Simulation summary

r²SCAN gives a Ga atom (neighbours O at 1.82, 1.83 and 1.89 Å; nearest metal Ga at 2.89 Å; 1.87 Å from the defect) at an O vacancy (charge +1; the missing O was bonded to 3 Ga; nearest metals Ga at 1.7 Å, Ga at 1.9 Å, Ga at 2.6 Å, Zn at 3.4 Å and Ga at 3.4 Å) in amorphous In-Ga-Zn oxide (In:Ga:Zn = 1:4:1) (remark: not checked against measurements; a learned potential made the glass; this method's Ga and In couplings were 30 to 70% too small in two measured radicals; the isotropic part lacks core polarization; this form is never the stable one in HSE06) a ⁶⁹Ga isotropic HFC constant of 577 MHz, a gallium-69 principal hyperfine value of least magnitude of 534 MHz, a ⁶⁹Ga hyperfine tensor eigenvalue of second-largest magnitude of 536 MHz and a ⁶⁹Ga hyperfine coupling A_zz (largest-magnitude principal value) of 660 MHz.
HSE06 on r2SCAN geometries predicts that a Ga atom (neighbours O at 1.84, 1.85, 1.87 and 1.93 Å; nearest metal Ga at 2.72 Å; 4.49 Å from the defect) at an O vacancy (charge +1; the missing O was bonded to 1 In and 2 Ga; nearest metals Ga at 2.2 Å, In at 2.3 Å, Ga at 2.9 Å, In at 2.9 Å and Zn at 3.6 Å) in glassy InGaZnO4 (remark: not checked against measurements; a learned potential made the glass; this method's Ga and In couplings were 30 to 70% too small in two measured radicals; the isotropic part lacks core polarization; this form is never the stable one in HSE06) has a ⁶⁹Ga isotropic HFC constant of 64.2 MHz, a gallium-69 principal hyperfine value of least magnitude of 60.8 MHz, a ⁶⁹Ga hyperfine tensor eigenvalue of second-largest magnitude of 61.1 MHz and a ⁶⁹Ga hyperfine coupling A_zz (largest-magnitude principal value) of 70.9 MHz.
r²SCAN gives a Ga atom (neighbours O at 1.85, 1.86 and 1.87 Å; nearest metal Zn at 2.74 Å; 2.48 Å from the defect) with the most spin in its sphere at an O vacancy holding one H (charge 0; as H on metal; the missing O was bonded to 3 Ga; nearest metals Ga at 1.9 Å, Ga at 1.9 Å, Ga at 2.5 Å, Ga at 3.3 Å and Ga at 3.3 Å) in amorphous oxide with a metal composition of In:Ga:Zn = 1:3:2 (remark: not checked against measurements; a learned potential made the glass; this method's Ga and In couplings were 30 to 70% too small in two measured radicals; the isotropic part lacks core polarization; this form is never the stable one in HSE06) a ⁶⁹Ga isotropic HFC constant of 1724 MHz, a gallium-69 principal hyperfine value of least magnitude of 1656 MHz, a ⁶⁹Ga hyperfine tensor eigenvalue of second-largest magnitude of 1661 MHz and a ⁶⁹Ga hyperfine coupling A_zz (largest-magnitude principal value) of 1856 MHz.
LAK on r2SCAN geometries predicts that a Ga atom (neighbours O at 1.80, 1.86, 1.87 and 1.87 Å; nearest metal Ga at 3.13 Å; 4.53 Å from the defect) at an O vacancy (charge +1; the missing O was bonded to 3 Ga; nearest metals Ga at 1.8 Å, Ga at 2.3 Å, Ga at 2.7 Å, Ga at 2.9 Å and Ga at 3.0 Å) in amorphous In-Ga oxide (In:Ga = 1:2) (remark: not checked against measurements; a learned potential made the glass; it may ionize in a larger cell; the isotropic part lacks core polarization; this form is never the stable one in HSE06) has a ⁶⁹Ga isotropic HFC constant of 108 MHz, a gallium-69 principal hyperfine value of least magnitude of 104 MHz, a ⁶⁹Ga hyperfine tensor eigenvalue of second-largest magnitude of 105 MHz and a ⁶⁹Ga hyperfine coupling A_zz (largest-magnitude principal value) of 114 MHz.
HSE06 on r2SCAN geometries predicts that a Ga atom (neighbours O at 1.85, 1.88, 1.92, 1.98 and 2.04 Å; nearest metal Zn at 2.78 Å; 4.06 Å from the defect) at an O vacancy (charge +1; the missing O was bonded to 2 Ga and 1 Zn; nearest metals Ga at 1.7 Å, Ga at 1.8 Å, Zn at 2.6 Å, Zn at 3.2 Å and Ga at 3.3 Å) in amorphous oxide with a metal composition of In:Ga:Zn = 1:3:6 (remark: not checked against measurements; a learned potential made the glass; this method's Ga and In couplings were 30 to 70% too small in two measured radicals; the isotropic part lacks core polarization; this form is never the stable one in HSE06) has a ⁶⁹Ga isotropic HFC constant of -16.2 MHz, a gallium-69 principal hyperfine value of least magnitude of -15.8 MHz, a ⁶⁹Ga hyperfine tensor eigenvalue of second-largest magnitude of -16.3 MHz and a ⁶⁹Ga hyperfine coupling A_zz (largest-magnitude principal value) of -16.7 MHz.
LAK on r2SCAN geometries predicts that a Ga atom (neighbours O at 1.79, 1.83 and 1.84 Å; nearest metal Ga at 2.88 Å; 1.75 Å from the defect) at an O vacancy (charge +1; the missing O was bonded to 2 Ga and 1 Zn; nearest metals Ga at 1.7 Å, Ga at 1.7 Å, Zn at 2.2 Å, Zn at 2.7 Å and Zn at 3.6 Å) in amorphous ternary oxide containing gallium and zinc in a mole ratio of 1 to 2 (remark: not checked against measurements; a learned potential made the glass; the isotropic part lacks core polarization; this form is never the stable one in HSE06) has a ⁶⁹Ga isotropic HFC constant of 339 MHz, a gallium-69 principal hyperfine value of least magnitude of 290 MHz, a ⁶⁹Ga hyperfine tensor eigenvalue of second-largest magnitude of 291 MHz and a ⁶⁹Ga hyperfine coupling A_zz (largest-magnitude principal value) of 434 MHz.
LAK on r2SCAN geometries predicts that a Ga atom (neighbours O at 1.83, 1.86, 1.87 and 1.97 Å; nearest metal Zn at 2.99 Å; 4.58 Å from the defect) at an O vacancy (charge +1; the missing O was bonded to 1 Ga and 2 Zn; nearest metals Ga at 1.8 Å, Zn at 1.8 Å, Zn at 1.8 Å, Zn at 3.1 Å and Zn at 3.4 Å) in amorphous ternary oxide containing gallium and zinc in a mole ratio of 1 to 5 (remark: not checked against measurements; a learned potential made the glass; the isotropic part lacks core polarization; this form is never the stable one in HSE06) has a ⁶⁹Ga isotropic HFC constant of 92.0 MHz, a gallium-69 principal hyperfine value of least magnitude of 88.0 MHz, a ⁶⁹Ga hyperfine tensor eigenvalue of second-largest magnitude of 88.0 MHz and a ⁶⁹Ga hyperfine coupling A_zz (largest-magnitude principal value) of 101 MHz.
HSE06 on r2SCAN geometries predicts that a Ga atom (neighbours O at 1.86, 1.92 and 1.94 Å; nearest metal Ga at 3.09 Å; 1.55 Å from the defect) with the most spin in its sphere at an O vacancy (charge +1; the missing O was bonded to 1 In and 2 Ga; nearest metals Ga at 1.5 Å, Ga at 2.5 Å, In at 2.6 Å, In at 3.4 Å and Ga at 3.6 Å) in amorphous ternary oxide containing indium and gallium in a mole ratio of 1 to 5 (remark: not checked against measurements; a learned potential made the glass; this method's Ga and In couplings were 30 to 70% too small in two measured radicals; the isotropic part lacks core polarization; this form is never the stable one in HSE06) has a ⁶⁹Ga isotropic HFC constant of 3359 MHz, a gallium-69 principal hyperfine value of least magnitude of 3286 MHz, a ⁶⁹Ga hyperfine tensor eigenvalue of second-largest magnitude of 3287 MHz and a ⁶⁹Ga hyperfine coupling A_zz (largest-magnitude principal value) of 3503 MHz.
HSE06 on r2SCAN geometries predicts that a Ga atom (neighbours O at 1.86, 1.87, 1.88 and 1.94 Å; nearest metal Ga at 2.81 Å; 1.96 Å from the defect) at an O vacancy (charge +1; the missing O was bonded to 1 In and 2 Ga; nearest metals Ga at 1.9 Å, Ga at 2.0 Å, In at 2.5 Å, In at 2.9 Å and Ga at 3.2 Å) in amorphous ternary oxide containing indium and gallium in a mole ratio of 1 to 1 (remark: not checked against measurements; a learned potential made the glass; it may ionize in a larger cell; this method's Ga and In couplings were 30 to 70% too small in two measured radicals; the isotropic part lacks core polarization; this form is never the stable one in HSE06) has a ⁶⁹Ga isotropic HFC constant of 233 MHz, a gallium-69 principal hyperfine value of least magnitude of 209 MHz, a ⁶⁹Ga hyperfine tensor eigenvalue of second-largest magnitude of 214 MHz and a ⁶⁹Ga hyperfine coupling A_zz (largest-magnitude principal value) of 276 MHz.
r²SCAN gives a Ga atom (neighbours O at 1.85, 1.86 and 1.90 Å; nearest metal In at 3.03 Å; 1.81 Å from the defect) with the most spin in its sphere at an O vacancy (charge +1; the missing O was bonded to 2 In, 1 Ga and 1 Zn; nearest metals Ga at 1.8 Å, In at 2.2 Å, In at 2.6 Å, Zn at 2.7 Å and Ga at 3.7 Å) in amorphous oxide with a metal composition of In:Ga:Zn = 3:1:2 (remark: not checked against measurements; a learned potential made the glass; it may ionize in a larger cell; this method's Ga and In couplings were 30 to 70% too small in two measured radicals; the isotropic part lacks core polarization; this form is never the stable one in HSE06) a ⁶⁹Ga isotropic HFC constant of 2555 MHz, a gallium-69 principal hyperfine value of least magnitude of 2486 MHz, a ⁶⁹Ga hyperfine tensor eigenvalue of second-largest magnitude of 2487 MHz and a ⁶⁹Ga hyperfine coupling A_zz (largest-magnitude principal value) of 2691 MHz.
r²SCAN gives a Ga atom (neighbours O at 1.86, 1.89, 1.91, 1.91 and 2.29 Å; nearest metal Ga at 2.83 Å; 4.52 Å from the defect) at an O vacancy (charge +1; the missing O was bonded to 2 Ga and 1 Zn; nearest metals Zn at 1.9 Å, Ga at 1.9 Å, Ga at 2.5 Å, Ga at 3.1 Å and Ga at 3.2 Å) in amorphous Ga-Zn oxide (Ga:Zn = 2:1) (remark: not checked against measurements; a learned potential made the glass; this method's Ga and In couplings were 30 to 70% too small in two measured radicals; the isotropic part lacks core polarization; this form is never the stable one in HSE06) a ⁶⁹Ga isotropic HFC constant of 50.8 MHz, a gallium-69 principal hyperfine value of least magnitude of 48.9 MHz, a ⁶⁹Ga hyperfine tensor eigenvalue of second-largest magnitude of 49.3 MHz and a ⁶⁹Ga hyperfine coupling A_zz (largest-magnitude principal value) of 54.3 MHz.
LAK on r2SCAN geometries gives a Ga atom (neighbours O at 1.82, 1.84, 1.86 and 1.89 Å; nearest metal Ga at 2.84 Å; 2.54 Å from the defect) at interstitial H (charge 0; as H on metal; nearest metals Ga at 2.0 Å, Ga at 2.1 Å, Ga at 2.3 Å, Ga at 2.5 Å and Ga at 3.0 Å) in amorphous ternary oxide containing gallium and zinc in a mole ratio of 5 to 1 (remark: a learned potential made the glass; the isotropic part lacks core polarization; this form is never the stable one in HSE06) a ⁶⁹Ga isotropic HFC constant of -36.3 MHz, a gallium-69 principal hyperfine value of least magnitude of -35.0 MHz, a ⁶⁹Ga hyperfine tensor eigenvalue of second-largest magnitude of -35.1 MHz and a ⁶⁹Ga hyperfine coupling A_zz (largest-magnitude principal value) of -39.0 MHz.
r²SCAN predicts that a Ga atom (neighbours O at 1.88, 1.88 and 1.92 Å; H at 1.66 Å; nearest metal In at 2.96 Å; 1.66 Å from the defect) at an O vacancy holding one H (charge 0; as H on metal; the missing O was bonded to 2 In, 1 Ga and 1 Zn; nearest metals Ga at 1.9 Å, In at 2.4 Å, Zn at 2.5 Å, In at 2.6 Å and In at 3.6 Å) in amorphous oxide with a metal composition of In:Ga:Zn = 3:2:1 (remark: not checked against measurements; a learned potential made the glass; it may ionize in a larger cell; this method's Ga and In couplings were 30 to 70% too small in two measured radicals; the isotropic part lacks core polarization; this form is never the stable one in HSE06) has a ⁶⁹Ga isotropic HFC constant of -76.0 MHz, a gallium-69 principal hyperfine value of least magnitude of -40.0 MHz, a ⁶⁹Ga hyperfine tensor eigenvalue of second-largest magnitude of -91.0 MHz and a ⁶⁹Ga hyperfine coupling A_zz (largest-magnitude principal value) of -96.0 MHz.
r²SCAN predicts that a Ga atom (neighbours O at 1.88, 1.89, 1.94, 1.95 and 1.99 Å; nearest metal Ga at 2.90 Å; 2.34 Å from the defect) at interstitial H (charge 0; as H on metal; nearest metals Ga at 1.8 Å, Ga at 2.3 Å, Ga at 2.7 Å, Ga at 3.0 Å and Ga at 3.0 Å) in glassy Ga2O3 (remark: a learned potential made the glass; this method's Ga and In couplings were 30 to 70% too small in two measured radicals; the isotropic part lacks core polarization; this form is never the stable one in HSE06) has a ⁶⁹Ga isotropic HFC constant of -31.1 MHz, a gallium-69 principal hyperfine value of least magnitude of -25.6 MHz, a ⁶⁹Ga hyperfine tensor eigenvalue of second-largest magnitude of -33.6 MHz and a ⁶⁹Ga hyperfine coupling A_zz (largest-magnitude principal value) of -34.1 MHz.
HSE06 on r2SCAN geometries predicts that a Ga atom (neighbours O at 1.80, 1.84, 1.84 and 1.85 Å; nearest metal Zn at 2.79 Å; 3.42 Å from the defect) at an O vacancy holding one H (charge 0; as H on metal; the missing O was bonded to 1 Ga and 3 Zn; nearest metals Zn at 1.7 Å, Zn at 2.0 Å, Ga at 2.2 Å, Zn at 2.7 Å and Ga at 3.3 Å) in amorphous Ga-Zn oxide (Ga:Zn = 1:1) (remark: not checked against measurements; a learned potential made the glass; this method's Ga and In couplings were 30 to 70% too small in two measured radicals; the isotropic part lacks core polarization; this form is never the stable one in HSE06) has a ⁶⁹Ga isotropic HFC constant of -34.6 MHz, a gallium-69 principal hyperfine value of least magnitude of -33.9 MHz, a ⁶⁹Ga hyperfine tensor eigenvalue of second-largest magnitude of -34.2 MHz and a ⁶⁹Ga hyperfine coupling A_zz (largest-magnitude principal value) of -35.6 MHz.
r²SCAN gives a Ga atom (neighbours O at 1.80, 1.85, 1.91 and 1.93 Å; nearest metal In at 3.02 Å; 1.91 Å from the defect) at an O vacancy (charge +1; the missing O was bonded to 1 In, 1 Ga and 2 Zn; nearest metals Ga at 1.9 Å, In at 2.0 Å, Zn at 2.0 Å, Zn at 2.8 Å and Zn at 2.9 Å) in amorphous oxide with a metal composition of In:Ga:Zn = 5:1:6 (remark: not checked against measurements; a learned potential made the glass; it may ionize in a larger cell; this method's Ga and In couplings were 30 to 70% too small in two measured radicals; the isotropic part lacks core polarization; this form is never the stable one in HSE06) a ⁶⁹Ga isotropic HFC constant of 138 MHz, a gallium-69 principal hyperfine value of least magnitude of 123 MHz, a ⁶⁹Ga hyperfine tensor eigenvalue of second-largest magnitude of 125 MHz and a ⁶⁹Ga hyperfine coupling A_zz (largest-magnitude principal value) of 166 MHz.
LAK on r2SCAN geometries predicts that a Ga atom (neighbours O at 1.82, 1.84 and 1.87 Å; nearest metal Zn at 3.10 Å; 1.91 Å from the defect) with the most spin in its sphere at an O vacancy (charge +1; the missing O was bonded to 2 In and 2 Ga; nearest metals Ga at 1.9 Å, In at 2.3 Å, Ga at 2.5 Å, In at 2.8 Å and In at 3.6 Å) in amorphous oxide with a metal composition of In:Ga:Zn = 2:3:1 (remark: not checked against measurements; a learned potential made the glass; it may ionize in a larger cell; the isotropic part lacks core polarization; this form is never the stable one in HSE06) has a ⁶⁹Ga isotropic HFC constant of 1814 MHz, a gallium-69 principal hyperfine value of least magnitude of 1745 MHz, a ⁶⁹Ga hyperfine tensor eigenvalue of second-largest magnitude of 1746 MHz and a ⁶⁹Ga hyperfine coupling A_zz (largest-magnitude principal value) of 1952 MHz.
HSE06 on r2SCAN geometries predicts that a Ga atom (neighbours O at 1.82, 1.86 and 1.89 Å; nearest metal Zn at 2.57 Å; 4.32 Å from the defect) with the most spin in its sphere at an O vacancy holding one H (charge 0; as H on metal; the missing O was bonded to 2 In and 2 Zn; nearest metals Zn at 1.9 Å, In at 2.1 Å, In at 2.3 Å, Zn at 2.4 Å and Ga at 2.7 Å) in amorphous oxide with a metal composition of In:Ga:Zn = 2:1:2 (remark: not checked against measurements; a learned potential made the glass; it may ionize in a larger cell; this method's Ga and In couplings were 30 to 70% too small in two measured radicals; the isotropic part lacks core polarization; this form is never the stable one in HSE06) has a ⁶⁹Ga isotropic HFC constant of 2587 MHz, a gallium-69 principal hyperfine value of least magnitude of 2509 MHz, a ⁶⁹Ga hyperfine tensor eigenvalue of second-largest magnitude of 2511 MHz and a ⁶⁹Ga hyperfine coupling A_zz (largest-magnitude principal value) of 2741 MHz.
r²SCAN gives a Ga atom (neighbours O at 1.84, 1.85 and 1.87 Å; nearest metal Ga at 3.07 Å; 1.89 Å from the defect) with the most spin in its sphere at an O vacancy (charge +1; the missing O was bonded to 2 In and 2 Ga; nearest metals Ga at 1.8 Å, Ga at 1.9 Å, In at 2.6 Å, In at 2.9 Å and Ga at 3.4 Å) in amorphous In-Ga oxide (In:Ga = 2:1) (remark: not checked against measurements; a learned potential made the glass; this method's Ga and In couplings were 30 to 70% too small in two measured radicals; the isotropic part lacks core polarization; this form is never the stable one in HSE06) a ⁶⁹Ga isotropic HFC constant of 1606 MHz, a gallium-69 principal hyperfine value of least magnitude of 1540 MHz, a ⁶⁹Ga hyperfine tensor eigenvalue of second-largest magnitude of 1543 MHz and a ⁶⁹Ga hyperfine coupling A_zz (largest-magnitude principal value) of 1735 MHz.
HSE06 on r2SCAN geometries predicts that a Ga atom (neighbours O at 1.88, 1.91 and 1.96 Å; nearest metal Zn at 2.94 Å; 1.93 Å from the defect) with the most spin in its sphere at an O vacancy (charge +1; the missing O was bonded to 1 In, 1 Ga and 1 Zn; nearest metals Ga at 1.9 Å, Zn at 2.0 Å, In at 2.9 Å, Ga at 3.1 Å and Ga at 3.2 Å) in amorphous In-Ga-Zn oxide (In:Ga:Zn = 1:2:1) (remark: not checked against measurements; a learned potential made the glass; this method's Ga and In couplings were 30 to 70% too small in two measured radicals; the isotropic part lacks core polarization; this form is never the stable one in HSE06) has a ⁶⁹Ga isotropic HFC constant of 2384 MHz, a gallium-69 principal hyperfine value of least magnitude of 2312 MHz, a ⁶⁹Ga hyperfine tensor eigenvalue of second-largest magnitude of 2313 MHz and a ⁶⁹Ga hyperfine coupling A_zz (largest-magnitude principal value) of 2525 MHz.
r²SCAN predicts that a Ga atom (neighbours O at 1.83, 1.84, 1.87 and 1.95 Å; nearest metal Zn at 2.81 Å; 4.54 Å from the defect) at an O vacancy (charge +1; the missing O was bonded to 1 In, 1 Ga and 2 Zn; nearest metals Ga at 1.9 Å, Zn at 1.9 Å, In at 2.1 Å, Zn at 2.4 Å and In at 3.3 Å) in amorphous In-Ga-Zn oxide (In:Ga:Zn = 1:1:2) (remark: not checked against measurements; a learned potential made the glass; it may ionize in a larger cell; this method's Ga and In couplings were 30 to 70% too small in two measured radicals; the isotropic part lacks core polarization; this form is never the stable one in HSE06) has a ⁶⁹Ga isotropic HFC constant of 114 MHz, a gallium-69 principal hyperfine value of least magnitude of 111 MHz, a ⁶⁹Ga hyperfine tensor eigenvalue of second-largest magnitude of 111 MHz and a ⁶⁹Ga hyperfine coupling A_zz (largest-magnitude principal value) of 119 MHz.